Within TASK on r2SCAN geometries, the F-43m phase of ZnSe with Br-for-Se substitution at 6.25% of the Se positions (doping level 1.4×10²¹ cm⁻³) (neutral dopants in a periodic supercell, undoped r2SCAN lattice parameters, without SOC) (remark: not checked against measurements) is found to have a band velocity renormalization v/v_undoped at the Fermi surface (corrected for Brillouin-zone folding) of 0.99, a spectral weight retained by the unfolded band at E_F of 96 %, a fraction of the band's weight on bromine at the Fermi surface of 3.2 % and a pre-doping band weight on the replaced atom at E_F of 2.7 %.
diamond:Ge (Fd-3m host, 3.12% Ge occupancy of the C sites, 5.5×10²¹ dopants per cm³) (neutral dopants in a periodic supercell, undoped r2SCAN lattice parameters, without SOC) was studied in LAK on r2SCAN geometries (remark: not checked against measurements), where its doped-to-undoped conduction band velocity ratio at the filling level for one electron per dopant, corrected for supercell band folding equals 0.97, its retained spectral weight (unfolded conduction band, at the level for 1 electron/dopant) equals 89 %, its Ge contribution to the conduction band at the energy reached by filling it with one electron per dopant equals 6.9 % and its fraction of the conduction band on the replaced host atom prior to doping, at the filling level for one electron per dopant equals 3.1 %.
cubic ZnS (F-43m) with Al at 3.12% of the Zn positions and a dopant density of 8.0 × 10²⁰ /cm³ (neutral dopants in a periodic supercell, undoped r2SCAN lattice parameters, without SOC) was studied in TASK on r2SCAN geometries (remark: not checked against measurements), where its band velocity renormalization v/v_undoped at the Fermi surface (corrected for Brillouin-zone folding) equals 0.99, its spectral weight retained by the unfolded band at E_F equals 97 %, its fraction of the band's weight on aluminum at the Fermi surface equals 1.8 % and its pre-doping band weight on the replaced atom at E_F equals 1.4 %.
Si3Ge (P-4m2) with Tl on 12.5% of the Ge sites (1.5×10²¹ cm⁻³) (ordered alloy, periodic array of neutral dopants, at the undoped r2SCAN lattice, no spin-orbit coupling) was studied in LAK on r2SCAN geometries (remark: not checked against measurements; the band is ill-defined at some k-points; the mass is rough, as the band is strongly mixed), where its band velocity renormalization v/v_undoped at the Fermi surface (corrected for Brillouin-zone folding) equals 0.97.
phosphorus-doped 2H-WSe₂ (P63/mmc) at a doping level of 6.7×10²⁰ atoms/cm³ (2.08% Se-site substitution) (neutral dopants periodically arranged in the layered bulk, cell fixed to the undoped r2SCAN+rVV10 one, spin-orbit interaction omitted) was studied in LAK on r2SCAN+rVV10 geometries (remark: not checked against measurements), where its band velocity renormalization v/v_undoped at the Fermi surface (corrected for Brillouin-zone folding) equals 0.95, its spectral weight retained by the unfolded band at E_F equals 79 %, its fraction of the band's weight on phosphorus at the Fermi surface equals 5.5 % and its pre-doping band weight on the replaced atom at E_F equals 0.5 %.
AlSb (F-43m) with Cd on 6.25% of the Al sites (1.1×10²¹ cm⁻³) (periodic array of neutral dopants, at the undoped r2SCAN+rVV10 lattice, no spin-orbit coupling) was studied in r2SCAN (remark: not checked against measurements), where its band velocity renormalization v/v_undoped at the Fermi surface (corrected for Brillouin-zone folding) equals 0.98, its spectral weight retained by the unfolded band at E_F equals 73 %, its fraction of the band's weight on cadmium at the Fermi surface equals 4.6 % and its pre-doping band weight on the replaced atom at E_F equals 0.9 %.
Within r2SCAN, β-Ga2O3 (C2/m) with Te on 4.17% of the Ga sites (1.6×10²¹ cm⁻³) (periodic array of neutral dopants, site beside 6 O, at the undoped r2SCAN lattice, site symmetry m, no spin-orbit coupling) (remark: not checked against measurements; another form is close in energy, and other methods may prefer it) is found to have a doped-to-undoped conduction band velocity ratio at the filling level for one electron per dopant, corrected for supercell band folding of 0.85, a retained spectral weight (unfolded conduction band, at the level for 1 electron/dopant) of 69 %, a Te contribution to the conduction band at the energy reached by filling it with one electron per dopant of 12 % and a fraction of the conduction band on the replaced host atom prior to doping, at the filling level for one electron per dopant of 2.0 %.
Ce-substituted α-Ga₂O₃ (R-3c, 1.56% Ce on the Ga site, 6.5×10²⁰ cm⁻³) (neutral dopants in a periodic supercell, undoped r2SCAN lattice parameters, without SOC) was studied in LAK on r2SCAN geometries (remark: not checked against measurements; dopant states pin the Fermi level, so the carrier count is an estimate), where its doped-to-undoped conduction band velocity ratio at the filling level for one electron per dopant, corrected for supercell band folding equals 0.98, its retained spectral weight (unfolded conduction band, at the level for 1 electron/dopant) equals 96 %, its Ce contribution to the conduction band at the energy reached by filling it with one electron per dopant equals 0.8 % and its fraction of the conduction band on the replaced host atom prior to doping, at the filling level for one electron per dopant equals 0.9 %.
P-substituted CdTe (F-43m, 3.12% P occupancy on the Te site, 4.5×10²⁰ cm⁻³) (without spin-orbit coupling, r2SCAN+rVV10 cell size and shape kept as before doping, periodically spaced neutral dopants) was studied in r2SCAN (remark: not checked against measurements), where its band velocity renormalization v/v_undoped at the Fermi surface (corrected for Brillouin-zone folding) equals 0.98, its spectral weight retained by the unfolded band at E_F equals 94 %, its fraction of the band's weight on phosphorus at the Fermi surface equals 4.6 % and its pre-doping band weight on the replaced atom at E_F equals 2.6 %.
O-substituted 2H-MoSe₂ (P63/mmc, 6.25% of the Se sublattice, 2.0×10²¹ dopants/cm³) (neutral dopants periodically arranged in the layered bulk, cell fixed to the undoped r2SCAN+rVV10 one, spin-orbit interaction omitted) was studied in HSE06 on r2SCAN+rVV10 geometries (remark: not checked against measurements), where its doped-to-undoped conduction band velocity ratio at the filling level for one electron per dopant, corrected for supercell band folding equals 0.85, its retained spectral weight (unfolded conduction band, at the level for 1 electron/dopant) equals 86 %, its O contribution to the conduction band at the energy reached by filling it with one electron per dopant equals 1.0 % and its fraction of the conduction band on the replaced host atom prior to doping, at the filling level for one electron per dopant equals 1.1 %.
α-Ga2O3 (R-3c) with Ta on 6.25% of the Ga sites (2.6×10²¹ cm⁻³) (periodic array of neutral dopants, at the undoped r2SCAN lattice, no spin-orbit coupling) was studied in r2SCAN (remark: not checked against measurements; dopant states pin the Fermi level, so the carrier count is an estimate), where its band velocity relative to the undoped band's (corrected for the array's band folding, conduction band, at the level that 0.5 electrons per dopant would reach) equals 0.92, its spectral weight kept by the unfolded band (conduction band, at the level that 0.5 electrons per dopant would reach) equals 90 %, its share of the band on Ta (conduction band, at the level that 0.5 electrons per dopant would reach) equals 5.3 % and its share of the band on the replaced atom before doping (conduction band, at the level that 0.5 electrons per dopant would reach) equals 3.2 %.
anatase TiO₂ (I41/amd) with Hf at 3.12% of the Ti positions and a dopant density of 9.1 × 10²⁰ /cm³ (neutral dopants in a periodic supercell, undoped r2SCAN lattice parameters, without SOC) was studied in r2SCAN (remark: not checked against measurements), where its doped-to-undoped conduction band velocity ratio at the filling level for one electron per dopant, corrected for supercell band folding equals 1, its retained spectral weight (unfolded conduction band, at the level for 1 electron/dopant) equals 95 %, its Hf contribution to the conduction band at the energy reached by filling it with one electron per dopant equals 0.4 % and its fraction of the conduction band on the replaced host atom prior to doping, at the filling level for one electron per dopant equals 3.0 %.
Within LAK on r2SCAN geometries, cubic SrTiO3 (Pm-3m) with La on 12.5% of the Sr sites (2.1×10²¹ cm⁻³) (periodic array of neutral dopants, at the undoped r2SCAN lattice, no spin-orbit coupling) (remark: not checked against measurements; forms that distort the whole host were lower) is found to have a band velocity renormalization v/v_undoped at the Fermi surface (corrected for Brillouin-zone folding) of 0.97, a spectral weight retained by the unfolded band at E_F of 98 %, a fraction of the band's weight on lanthanum at the Fermi surface of 1.0 % and a pre-doping band weight on the replaced atom at E_F of 0.1 %.
Within LAK on r2SCAN geometries, P63mc 4H-SiC with 0.781% substitution of Si by N (3.8×10²⁰ cm⁻³) (periodic neutral impurity centers of C_1h symmetry, pseudo-cubic site with a first shell of 4 C, pristine r2SCAN lattice vectors, non-SOC calculation) (remark: not checked against measurements; another form is close in energy, and other methods may prefer it) is found to have a doped-to-undoped conduction band velocity ratio at the filling level for one electron per dopant, corrected for supercell band folding of 0.93, a retained spectral weight (unfolded conduction band, at the level for 1 electron/dopant) of 83 %, a N contribution to the conduction band at the energy reached by filling it with one electron per dopant of 2.9 % and a fraction of the conduction band on the replaced host atom prior to doping, at the filling level for one electron per dopant of 0.5 %.
Within r2SCAN, Be-substituted SiGe (F-43m, 3.12% Be occupancy on the Ge site, 7.3×10²⁰ cm⁻³) (neutral dopants arranged periodically in an ordered alloy, fixed undoped r2SCAN cell, without spin-orbit interaction) (remark: not checked against measurements) is found to have a band velocity renormalization v/v_undoped at the Fermi surface (corrected for Brillouin-zone folding) of 0.99, a spectral weight retained by the unfolded band at E_F of 86 %, a fraction of the band's weight on beryllium at the Fermi surface of 4.7 % and a pre-doping band weight on the replaced atom at E_F of 1.9 %.
Within r2SCAN, S-substituted In₂O₃ (Ia-3, 1.04% of O atoms replaced, dopant density 4.8×10²⁰ cm⁻³) (neutral dopants in a periodic supercell, undoped r2SCAN lattice parameters, without SOC) (remark: not checked against measurements) is found to have a doped-to-undoped conduction band velocity ratio at the filling level for one electron per dopant, corrected for supercell band folding of 1, a retained spectral weight (unfolded conduction band, at the level for 1 electron/dopant) of 99 %, a S contribution to the conduction band at the energy reached by filling it with one electron per dopant of 0.6 % and a fraction of the conduction band on the replaced host atom prior to doping, at the filling level for one electron per dopant of 0.4 %.
Within LAK on r2SCAN geometries, crystalline germanium (Fd-3m) doped to 1.4×10²¹ cm⁻³ with substitutional vanadium (3.12 atomic percent) (periodic dopants in charge state q = 0, undoped lattice parameters from r2SCAN, w/o SOC, CB edge taken as E_c(L)) (remark: not checked against measurements; the mass is rough, as the band is strongly mixed) is found to have a band velocity renormalization v/v_undoped at the Fermi surface (corrected for Brillouin-zone folding) of 0.71.
Within r2SCAN on r2SCAN+rVV10 geometries, 2H-WS2 (P63/mmc) with C on 2.08% of the S sites (7.7×10²⁰ cm⁻³) (bulk layered crystal, periodic array of neutral dopants, at the undoped r2SCAN+rVV10 lattice, no spin-orbit coupling) (remark: not checked against measurements) is found to have a band velocity ratio to the undoped crystal, valence band, unfolded from the dopant superlattice, at the one-hole-per-dopant level of 0.72, a Bloch character retained by the unfolded valence band at the energy to which one hole per dopant would empty it of 77 %, a share of the band on C in the valence band at the level that one hole per dopant would reach of 2.5 % and a valence-band character on the replaced host atom in the undoped crystal at the one-hole-per-dopant Fermi level of 0.7 %.
Within r2SCAN on r2SCAN+rVV10 geometries, fluorine-doped 2H-MoSe₂ (P63/mmc) at a doping level of 3.2×10²⁰ atoms/cm³ (1% Se-site substitution) (bulk, supercell with neutral dopants, fixed undoped r2SCAN+rVV10 lattice, Wyckoff site symmetry m, spin-orbit coupling omitted) (remark: not checked against measurements; another form is close in energy, and other methods may prefer it) is found to have a doped-to-undoped conduction band velocity ratio at the filling level for one electron per dopant, corrected for supercell band folding of 0.96, a retained spectral weight (unfolded conduction band, at the level for 1 electron/dopant) of 95 %, a F contribution to the conduction band at the energy reached by filling it with one electron per dopant of 0.4 % and a fraction of the conduction band on the replaced host atom prior to doping, at the filling level for one electron per dopant of 0.2 %.
Within r2SCAN on r2SCAN+rVV10 geometries, germanium-doped 2H-WSe₂ (P63/mmc) at a doping level of 6.7×10²⁰ atoms/cm³ (2.08% Se-site substitution) (neutral dopants periodically arranged in the layered bulk, cell fixed to the undoped r2SCAN+rVV10 one, spin-orbit interaction omitted) (remark: not checked against measurements) is found to have a band velocity ratio to the undoped crystal, valence band, unfolded from the dopant superlattice, at the one-hole-per-dopant level of 0.72, a Bloch character retained by the unfolded valence band at the energy to which one hole per dopant would empty it of 63 %, a share of the band on Ge in the valence band at the level that one hole per dopant would reach of 3.2 % and a valence-band character on the replaced host atom in the undoped crystal at the one-hole-per-dopant Fermi level of 0.5 %.